Calculated properties

r2SCAN+D3(BJ)-ATM run on Cu5Rh3 (space group R-3m), V_Rh (q = 0) defect, rhodium-rich, 32 atoms/cell finished: ΔEf = 1.25 eV
HSE06 run on Ti3C2O (space group C2/m), neutral Ti vacancy (site 2 of 2), 36-atom cell, from the pure elements (remark: doubtful: it includes the strain energy of another functional's geometry) finished: ΔEf = 4.92 eV
optPBE-vdW run on LiCa2RuO6 (space group P21/c), neutral Ru-on-Li antisite, 40-atom cell, from the pure elements (remark: doubtful: it includes the strain energy of another functional's geometry) finished: ΔEf = 0.18 eV
r2SCAN run on Fe2CrCSn (space group P4/mmm), Fe_Cr (q = 0) defect, supercell size: 30 atoms, reference: pure elements finished: ΔEf = 0.26 eV
r2SCAN+D3(BJ)-ATM run on Ta6NbVC4 (space group P3m1), neutral C vacancy (site 2 of 4), 48-atom cell, from the pure elements (remark: doubtful: it includes the strain energy of another functional's geometry) finished: ΔEf = 3.21 eV
optPBE-vdW run on GaNi2Sc (space group Fm-3m), V_Ni (q = 0) defect, supercell size: 32 atoms, reference: pure elements finished: ΔEf = 0.53 eV
LDA run on AgCu4In (space group F-43m), neutral Cu-on-Ag antisite, 24-atom cell, from the pure elements (remark: doubtful: it includes the strain energy of another functional's geometry) finished: ΔEf = 0.53 eV
HSE06 run on NaKTeBr6 (space group P312), V_Br (q = 0) defect, supercell size: 27 atoms, reference: pure elements (remark: doubtful: it includes the strain energy of another functional's geometry) finished: ΔEf = 1.39 eV
rev-vdW-DF2 run on CdTlNaTe2 (space group C2/m), V_Tl (q = 0) defect, supercell size: 30 atoms, reference: pure elements (remark: doubtful: it includes the strain energy of another functional's geometry) finished: ΔEf = 1.29 eV
SevenNet-0 (machine-learned potential) run on InZnF5 (space group C2/c), V_F (q = 0) defect (site 2 of 3), supercell size: 28 atoms, reference: pure elements finished: ΔEf = 3.27 eV
r2SCAN run on Sr2CaPd3Sb4 (space group P-4m2), neutral Pd-on-Sb antisite (site 2 of 3), 30-atom cell, from the pure elements finished: ΔEf = 0.41 eV
MS1 run on Zr3Hf3CN3 (space group Cm), V_N (q = 0) defect (site 1 of 3), supercell size: 30 atoms, reference: pure elements (remark: doubtful: it includes the strain energy of another functional's geometry) finished: ΔEf = 3.43 eV
r2SCAN+SOC run on AlGa3N2Sb2 (space group P1), Sb_Ga (q = 0) defect (site 6 of 6), supercell size: 32 atoms, reference: pure elements (remark: doubtful: it includes the strain energy of another functional's geometry) finished: ΔEf = 2.07 eV
N12 run on Zr3HfS4Se4 (space group P3m1), V_Se (q = 0) defect (next to 1 Hf and 2 Zr), supercell size: 36 atoms, reference: pure elements (remark: doubtful: it includes the strain energy of another functional's geometry) finished: ΔEf = 2.34 eV
r2SCAN run on AlCu6Ag5 (space group Cm), V_Ag (q = 0) defect (next to 5 Ag, 2 Al and 5 Cu), supercell size: 36 atoms, reference: pure elements finished: ΔEf = 0.81 eV
PBEsol run on Al5ScN6 (space group P-4m2), V_Sc (q = 0) defect, supercell size: 48 atoms, reference: pure elements finished: ΔEf = 8.89 eV
HSE06 run on Sc6BSe5 (space group C2/m), V_Se (q = 0) defect (site 3 of 3), supercell size: 36 atoms, reference: pure elements (remark: doubtful: it includes the strain energy of another functional's geometry) finished: ΔEf = 4.29 eV
PET-OMat-S (machine-learned potential) run on InNi6Sb (space group P-6m2), H_i (q = 0) defect, supercell size: 24 atoms, reference: pure elements finished: ΔEf = -0.32 eV
rVV10 run on Mo3S5Se (space group P3m1), neutral Se-on-S antisite (site 1 of 5), 36-atom cell, from the pure elements finished: ΔEf = 0.55 eV
PBEsol run on AlGa6BAs8 (space group Pm), As_Al (q = 0) defect, supercell size: 64 atoms, reference: pure elements (remark: doubtful) finished: ΔEf = 2.34 eV
r2SCAN run on Ni5PdFe4Mn2 (space group P2/m), V_Fe (q = 0) defect (next to 2 Fe, 2 Mn and 8 Ni), supercell size: 24 atoms, reference: pure elements (remark: doubtful: it relaxed to a cell whose proportions differ from the given one's by over 8%) finished: ΔEf = 1.36 eV
optB88-vdW run on RuNiCu9Al (space group P3m1), neutral Cu vacancy (next to 8 Cu), 36-atom cell, from the pure elements (remark: doubtful: it includes the strain energy of another functional's geometry) finished: ΔEf = 0.47 eV
SevenNet-0 (machine-learned potential) run on Cu2CoSc3 (space group Cmmm), V_Sc (q = 0) defect (14-fold site), supercell size: 24 atoms, reference: pure elements finished: ΔEf = 1.04 eV
PET-OMAD-S (machine-learned potential) run on InGa4As2Sb3 (space group Cm), neutral As-on-Ga antisite (next to 1 As and 3 Sb), 30-atom cell, from the pure elements finished: ΔEf = 1.33 eV